Computed values

[r2SCAN+rVV10] orthorhombic Na₆O₂(O₂) [Immm]: magnetic moment per atom = 0.00 μB per atom
[r2SCAN+rVV10] Pd3P2S8 [P-3m1]: magnetic moment per atom = 0.00 μB per atom
[r2SCAN] rhombohedral Hf₂Ni₂AlSb [R3m]: magnetic moment per atom = 0.00 μB per atom
[r2SCAN+rVV10] cubic Pa₃Ir₃Sb₄ [I4̄3d]: magnetic moment per atom = 0.00 μB per atom
[r2SCAN] rhombohedral Ru₂RhB₄ [R3̄m]: magnetic moment per atom = 0.00 μB per atom
[r2SCAN+rVV10] orthorhombic BaSrPb [Pnma]: magnetic moment per atom = 0.00 μB per atom
[r2SCAN] trigonal Li₅NCl₂ [P3̄m1]: magnetic moment per atom = 0.00 μB per atom
[r2SCAN] trigonal Li₂ReRu₂Rh₃ [P3m1] (remark: the magnetic order is undecided): magnetic moment per atom = 0.06 μB per atom
[r2SCAN] CsCaPd2H4 [P4/mmm]: magnetic moment per atom = 0.00 μB per atom
[r2SCAN] rhombohedral ScRh₃H₂ [R3̄m]: magnetic moment per atom = 0.00 μB per atom
[r2SCAN] monoclinic ZrICl [C2/m]: magnetic moment per atom = 0.00 μB per atom
[r2SCAN] Zn4Ge3Mo3O16 [Pmc21]: magnetic moment per atom = 0.00 μB per atom
[r2SCAN] rhombohedral rubidium hexafluoroantimonate [R3̄]: magnetic moment per atom = 0.00 μB per atom
[r2SCAN] tetragonal LiRhH₂ [P4/mmm]: magnetic moment per atom = 0.00 μB per atom
[r2SCAN] rhombohedral sodium pentasulfide [R3̄]: magnetic moment per atom = 0.00 μB per atom
[r2SCAN] tetragonal NdLuO₂Br₂ [P4/nmm] (remark: 4f moments left out): magnetic moment per atom = 0.00 μB per atom